Task: estimate the HSE06 hybrid DFT result for the point defect Si_O (site 1 of 4) in Ba2ZnO3 (space group C2/c) (substitution level 1/12).
Answer: calculated maximum bandgap in the neighbourhood of the Fermi energy 1.710 eV and calculated HOMO-LUMO energy gap ΔEHL 1.710 eV

Q: What does r²SCAN+D3(BJ)-ATM give for the point defect Cd_Zn (site 4 of 5) in ZnO (space group P3m1) (substitution level 1/15)?
A: The calculated maximum bandgap in the neighbourhood of the Fermi energy is 1.009 eV and the calculated HOMO-LUMO energy gap ΔEHL is 1.009 eV.
When undoped ZnO (phase not stated) is measured, the band gap is 3.37 eV (intrinsic ZnO).

Q: What does DD-RSH-CAM give for ZrF4 (space group I4_1/amd)?
A: The calculated maximum bandgap in the neighbourhood of the Fermi energy is 11.77 eV and the calculated HOMO-LUMO energy gap ΔEHL is 11.77 eV.

Q: What does HSE06 hybrid DFT give for the point defect Cu_Sn in BaCrSn2F8 (space group P-1) (substitution level 1/6)?
A: The calculated maximum bandgap in the neighbourhood of the Fermi energy is 2.717 eV, the calculated HOMO-LUMO energy gap ΔEHL is 2.717 eV, the net μ_spin per cell is 11 μ_B and the highest spin magnetic moment among all atomic sites is 3.183 μ_B.